* alpha-quartz silicon dioxide (#154), complex formed by the Si vacancy and As on the Si site, most stable geometry for each charge state: DD-r2SCAN (remark: depends on the cell's size; not checked against measurements) defect relaxation volume in charge state +1 at E_F = E_VBM -14.2 Å3, relaxation volume ΔV_rel of the +1 charge state, Fermi energy at the conduction band edge 6.5 Å3